First-principles data

At the r2SCAN level, Sn in Cmce, no. 64 shows a magnetic moment of 0.0 μB/atom.

At the r2SCAN level, AlVBO4 in Pnma shows a magnetic moment of 0.0 μB/atom.

According to r2SCAN, TiVH4 in P4/mmm has a magnetic moment of 0.3 μB/atom.

At the r2SCAN level, Au1 Mn1 in P4/nmm, no. 129 shows a magnetic moment of 0.0 μB/atom.